Q: What does HSE12s+SOC give for a (110) slab of Pt-Cu-Al compound Pt$_3$CuAl$_2$ (space group P4/mmm) (8.0 Å film)?
A: The density of states within about 0.2 eV of the Fermi energy is 0.324 states/eV per atom.

Task: estimate the r2SCAN+SOC result for a (10-10) slab of calcium palladium indium germanide Ca$_3$PdIn$_3$Ge$_2$ (space group P-62m) (12.6 Å film).
Answer: density of states within about 0.2 eV of the Fermi energy 0.484 states/eV per atom

Task: estimate the PBEsol result for a (001) slab of Ni-Au compound NiAu (space group P4/nmm) (6.9 Å film).
Answer: density of states within about 0.2 eV of the Fermi energy 1.173 states/eV per atom, spin polarisation of the electronic states near the Fermi level -67.12 %, largest local magnetic moment (spin contribution) 0.569 μ_B and μ$_{orb}$ of the most magnetic element 0.059 μ_B

Task: estimate the MS1 result for a thin film exposing the (10-11) face of Ta-Cr compound Ta$_7$Cr$_6$ (about 8 Å thick, with W for the outermost Cr).
Answer: density of states within about 0.2 eV of the Fermi energy 1.059 states/eV per atom

Task: estimate the PBEsol result for the radium chromium sulfide RaCrS$_2$ (space group P4/nmm).
Answer: density of states within about 0.2 eV of the Fermi energy 0.142 states/eV per atom, spin polarisation of the electronic states near the Fermi level 71.49 %, VRH shear modulus G 29.81 GPa, aggregate Young's modulus Y (VRH) 76.02 GPa, elastic stiffness constant C$_{11}$ 112.7 GPa and elastic stiffness constant C$_{12}$ 53.90 GPa

Task: estimate the HSE06 result for the (110) surface of ScZrAl (space group I4mm) (11.1 Å film).
Answer: density of states within about 0.2 eV of the Fermi energy 0.712 states/eV per atom

Q: What does HSE06 give for a (100) slab of Mn-Pt-Zn compound Mn$_2$Pt$_5$Zn (space group Pbam) (10.9 Å film)?
A: The density of states within about 0.2 eV of the Fermi energy is 0.355 states/eV per atom, the spin polarisation of the electronic states near the Fermi level is -20.49 % and the largest local magnetic moment (spin contribution) is 4.490 μ_B.

Q: What does HSE12 give for MgNi4P2 (space group R-3m)?
A: The density of states within about 0.2 eV of the Fermi energy is 0.384 states/eV per atom.

Q: What does PBEsol give for a (110) slab of Nb-Pd compound NbPd (space group P4/mmm) (7.9 Å film)?
A: The density of states within about 0.2 eV of the Fermi energy is 1.119 states/eV per atom.

Q: What does LDA give for Sc$_3$GeTe$_2$(001) (space group Fddd) (6.0 Å film)?
A: The density of states within about 0.2 eV of the Fermi energy is 0.676 states/eV per atom.

Q: What does r²SCAN give for the strontium scandium arsenide SrScAs (space group P4/nmm)?
A: The density of states within about 0.2 eV of the Fermi energy is 0.705 states/eV per atom.

Task: estimate the r²SCAN result for a (001) slab of Zr-In compound Zr$_2$In (space group C2/m) (13.8 Å film).
Answer: density of states within about 0.2 eV of the Fermi energy 0.928 states/eV per atom

Q: What does rVV10 give for the (001) surface of ReTe2 (space group Pa-3) (13.1 Å film)?
A: The density of states within about 0.2 eV of the Fermi energy is 0.599 states/eV per atom.

Task: estimate the r2SCAN+SOC result for Bi$_2$AsS(11-20) (space group R-3m) (8.0 Å film).
Answer: density of states within about 0.2 eV of the Fermi energy 0.413 states/eV per atom

Q: What does r2SCAN+rVV10 give for the (100) surface of YTiGe (space group I4/mmm) (8.0 Å film)?
A: The density of states within about 0.2 eV of the Fermi energy is 0.554 states/eV per atom, the spin polarisation of the electronic states near the Fermi level is 37.77 % and the largest local magnetic moment (spin contribution) is 1.544 μ_B.

Task: estimate the LDA result for a (100) film of Ca2Ir2In (about 10 Å thick (on the ordered crystal's own axes), with Sr for the outermost Ca).
Answer: density of states within about 0.2 eV of the Fermi energy 0.509 states/eV per atom

Task: estimate the PBEsol result for a (001) slab of Cr-Ir compound CrIr$_4$ (space group I4/m) (5.7 Å film).
Answer: density of states within about 0.2 eV of the Fermi energy 1.227 states/eV per atom, spin polarisation of the electronic states near the Fermi level 10.65 % and largest local magnetic moment (spin contribution) 2.442 μ_B

Task: estimate the HSE06 result for a thin film exposing the (100) face of Y-In compound YIn$_6$ (about 10 Å thick) (remark: doubtful).
Answer: density of states within about 0.2 eV of the Fermi energy 0.383 states/eV per atom

Q: What does r2SCAN+rVV10 give for AlB2-type magnesium diboride(10-11) (6.3 Å film)?
A: The density of states within about 0.2 eV of the Fermi energy is 0.355 states/eV per atom.

Task: estimate the r2SCAN+rVV10 result for a (110) slab of Ca-Ni-In compound CaNiIn$_4$ (space group Cmcm) (8.5 Å film).
Answer: density of states within about 0.2 eV of the Fermi energy 0.586 states/eV per atom

Q: What does rev-vdW-DF2 give for a (110) slab of Ru-Cu-Zn compound RuCuZn$_2$ (space group Fm-3m) (8.3 Å film) (remark: doubtful: the average over energy may be far from the value at the Fermi level itself, and can even change the other way)?
A: The density of states within about 0.2 eV of the Fermi energy is 0.501 states/eV per atom.

Q: What does HSE06 give for hexagonal zirconium monoxide(10-11) (space group P-62m) (5.2 Å film)?
A: The density of states within about 0.2 eV of the Fermi energy is 0.399 states/eV per atom.

Q: What does optB88-vdW give for the (10-10) surface of SrAu2AgZn2 (space group P-3m1) (11.6 Å film) (remark: doubtful)?
A: The density of states within about 0.2 eV of the Fermi energy is 0.416 states/eV per atom.

Q: What does PBEsol give for the (100) surface of Hf2Zr3C5 (space group C2/m) (4.7 Å film)?
A: The density of states within about 0.2 eV of the Fermi energy is 0.796 states/eV per atom.